* Sr2TiPbO6 [P2_1/c], neutral Pb vacancy (VPb), 40-atom host supercell: DFT-r2SCAN net spin moment of the cell 4 μB, largest spin moment on one atom 0.772 μB
* La3Rh2C2N3 [I4/mmm]: DFT-r2SCAN lattice constant a 3.787 Å, lattice constant c 20.30 Å
* Bi2O2Te [I4/mmm], Ru substituting for Bi, 1 in 10: DFT-PBEsol lattice constant a 3.922 Å, lattice constant c 12.86 Å, mean distance from the doped site to its 4 nearest neighbours 2.563 Å, change in volume per atom -0.459 %
* PdNb2S4Se2 [C2/m], Al substituting for Pd (AlPd), on 1 of 5 sublattice sites: DFT-r2SCAN density of states within about 0.4 eV of the Fermi level 0.154 states/eV per atom
* ordered In0.2Ga0.8Sb (010) surface [Imm2], 10.9 Å thick: BEEF-vdW electron affinity 4.19 eV
* Mg7In [C2/m], neutral In self-interstitial (In(i)), 32-atom host supercell: DFT-r2SCAN density of states within about 0.4 eV of the Fermi level 0.370 states/eV per atom
* MgCN2 [I-42d]: DFT-PBEsol (remark: doubtful) hole mass (harmonic mean over directions) 3.819 m_e
* TaRu3 (0001) surface [P6_3/mmc], 6.5 Å thick: r2SCAN+D3(BJ)-ATM density of states within about 0.2 eV of the Fermi level 1.097 states/eV per atom